Simulation summary

Q: What does DFT (r2SCAN) give for Ag7Cd (Fm-3m)?
A: The density is 10.22 g/cm³, the energy above competing phases is 4 meV/atom, the cohesive energy is 2.66 eV/atom and the states at Fermi level is 0.31 per eV per atom.

Q: What does r2SCAN+U give for Dy2MnSbO7 (Imma)?
A: The energy of formation is -2.9 eV/atom.

Task: estimate the DFT (r2SCAN) result for hexagonal Y6FeSb2 (P-62m, #189).
Answer: largest atomic moment 2.76 μB, magnetisation 0.03 T, size of the spin polarisation at Fermi level 4 % and lead of parallel spins over the best other order 55 meV per magnetic atom

Task: estimate the DFT (r2SCAN) result for hexagonal Hf2Fe3Si(10-12) surface (P63/mmc, #194).
Answer: work function 3.6 eV

Q: What does G₀W₀@r2SCAN, with the vacuum from r2SCAN give for the (001) facet of monoclinic tristrontium tungstate (Sr3WO6) (P21/c, #14) (remark: from the mean of two faces 0.9 eV apart; about 1.1 eV more on a face of like energy)?
A: The electron affinity by G0W0 is 1.17 eV and the ionisation energy by G0W0 at the most stable face is 6.32 eV.

Task: estimate the hybrid DFT (HSE06) result for orthorhombic Ga2SnO4 (Ama2, #40).
Answer: net moment 0.0 μB/atom

Task: estimate the DFT (r2SCAN) result for luzonite-type In0.25Ga0.75N(111) surface (remark: may be polar).
Answer: surface energy 2.3 J/m2

Task: estimate the DD-r2SCANH with spin-orbit coupling result for orthorhombic Ba2ZnSe3 (Pnma, #62).
Answer: excess of the least direct gap over the band gap by DD-r2SCANH 0.00 eV

Q: What does the study of adsorption in the RPA (on RPBE's orbitals and structures) give for C49 titanium disilicide(131) surface (sites: 2)?
A: The energy of CO on one atom less that at its best other site, in the RPA is -0.41 eV.

Task: estimate the DFT (r2SCAN) result for a neutral missing nitrogen atom in trigonal HfTiInN (P-3m1, #164).
Answer: change of the net moment by a vacancy 0.00 μB

Task: estimate the r2SCANh result for triclinic RuBe4Cd3Sn8P16 (P1, #1).
Answer: energy of formation -0.2 eV/atom

Task: estimate the DFT (r2SCAN) result for cubic cobalt rhodite (CoRh2O4) (Fd-3m, #227).
Answer: energy of formation -1.0 eV/atom